Compound; Case; Theory; Remark; Result
bond scission in Al(C2H5)3* to give Al(C2H5)2* and C2H5* on the RhAl(110) slab terminated by Al and Rh and precovered with rhodium at 15.8 atoms/nm²; 1.01 nm² of surface per periodic cell; rev-vdW-DF2; -; "r(Al···C) of the scissile bond in the transition structure 2.88 Å; imaginary frequency of the transition state (magnitude, rigid slab) 42 cm^-1; net charge on the adsorbate at the saddle point (Bader partitioning) 0.93 e; change in forward activation energy on including zero-point energy -0.02 eV"
Al(CH3)2Cl2 + NiCl → Al(CH3)Cl2 + Ni(CH3)Cl reaction with all species adsorbed on Al-terminated Ni2Al3(10-11); -; rev-vdW-DF2; "the saddle is only one stage's, and another may be higher; DFT didn't follow the whole path"; "r(Al···C) of the scissile bond in the transition structure 1.96 Å; dTS(C-Ni), forming bond 3.30 Å; imaginary frequency of the transition state (magnitude, rigid slab) 31 cm^-1; net charge on the adsorbate at the saddle point (Bader partitioning) -3.07 e; change in forward activation energy on including zero-point energy -0.01 eV"